formula & space group & case & method & remark & effective mass of electrons [mₑ] \\
\hline
half-Heusler TiCoSb & F-43m & at 4 GPa & r2SCAN & - & 1.98 \\
β-ZnP$_2$ & - & - & TASK & - & 0.36 \\
SrPbAsBr & Pmm2 & - & PBE+D3+SOC & doubtful & 0.97 \\
HfTiO$_4$ & P$\bar{4}$2$_1$m, #113 & uniaxial ε_[100] = +1%, ε$_⊥$ = 0 & PBE & doubtful & 3.22 \\